Computed values

According to ωB97M-V/C-PCM//B3LYP-D4 with no outer waters, the aqueous equilibrium [Ce(H2O)8]³⁺ + C3H2O4²⁻ ⇌ [Ce(C3H2O4)(H2O)8]⁺ (ligand, in any protonation state: malonate) (remark: the same calculation in ωB97M-V/SMD missed its lab check) has a log10 of the stability constant at 25 °C of 24.4.
At the ωB97M-V/C-PCM//B3LYP-D4 with no outer waters level, [Fe(H2O)6]³⁺(aq) + C7H5N2⁻(aq) ⇌ [Fe(C7H6N2)(OH)(H2O)4]²⁺(aq) + H2O (ligand, in any protonation state: benzimidazole) (remark: the same calculation in ωB97M-V/SMD missed its lab check) shows a log10 of the stability constant at 25 °C of 35.7.
At the ωB97M-V/SMD//B3LYP-D4 with 12 explicit outer waters plus a DLPNO-CCSD(T) correction found without them level, [Al(H2O)6]^3+ + C4H5NO4^2- = [Al(C4H5NO4)(H2O)3]^+ + 3 H2O (aqueous) (ligand, in any protonation state: L-aspartate) (remark: the same calculation in ωB97M-V/SMD missed its lab check; the method's mean absolute error on like measurements is 2.3 log units) shows a log10 of the stability constant at 25 °C of 13.8.
At the LC-ωPBE-D3(BJ)/SMD//B3LYP-D4 with no outer waters level, the reaction [Co(H2O)6]²⁺ + C4H13N3 ⇌ [Co(C4H13N3)(H2O)3]²⁺ + 3 H2O in aqueous solution (ligand, in any protonation state: diethylenetriamine) (remark: the same calculation in ωB97M-V/SMD missed its lab check; the method's mean absolute error on like measurements is 8.8 log units) shows a log10 of the stability constant at 25 °C of 22.6.